DFT results

With HSE06 on r2SCAN geometries, we obtain for InAlP2 (P-4m2) with Ge on 12.5% of the In sites (1.4×10²¹ cm⁻³) (ordered alloy, periodic array of neutral dopants, at the undoped r2SCAN lattice, no spin-orbit coupling) (remark: not checked against measurements) an energy of the conduction valley at 0.21 along Γ→Z above the CBM, undoped host of 0.136 eV and a separation of the R conduction valley above the conduction band edge in the pristine host of 0.327 eV. With LAK on r2SCAN geometries, we obtain for InAlP2 (P-4m2) with a substitutional Cd concentration of 3.4×10²⁰/cm³ (3.12% of In lattice sites) (ordered alloy, neutral dopants in a periodic supercell, undoped r2SCAN lattice parameters, without SOC) (remark: not checked against measurements) an energy of the conduction valley at 0.21 along Γ→Z above the CBM, undoped host of 0.137 eV, a change on doping of the conduction-band valley energy at 0.21 from Γ to Z relative to E_C of -0.001 eV, a separation of the R conduction valley above the conduction band edge in the pristine host of 0.323 eV and a variation with doping of E_c,R − E_CBM of -0.002 eV. Calculations on InAlP2 (P-4m2) with a substitutional Zn concentration of 3.4×10²⁰/cm³ (3.12% of In lattice sites) (ordered alloy, neutral dopants in a periodic supercell, undoped r2SCAN lattice parameters, without SOC) with TASK on r2SCAN geometries (remark: not checked against measurements) yield an energy of the conduction valley at 0.21 along Γ→Z above the CBM, undoped host of 0.113 eV, a change on doping of the conduction-band valley energy at 0.21 from Γ to Z relative to E_C of -0.007 eV, a separation of the R conduction valley above the conduction band edge in the pristine host of 0.117 eV and a variation with doping of E_c,R − E_CBM of -0.008 eV. Calculations on 1.4×10²¹ cm⁻³ Mg-doped InAlP2 (P-4m2 host, In-site dopant fraction 12.5%) (ordered alloy, neutral dopants in a periodic supercell, undoped r2SCAN lattice parameters, without SOC) with r2SCAN meta-GGA (remark: not checked against measurements) yield an energy of the conduction valley at 0.21 along Γ→Z above the CBM, undoped host of 0.133 eV, a change on doping of the conduction-band valley energy at 0.21 from Γ to Z relative to E_C of -0.014 eV, a separation of the R conduction valley above the conduction band edge in the pristine host of 0.264 eV and a variation with doping of E_c,R − E_CBM of 0.047 eV.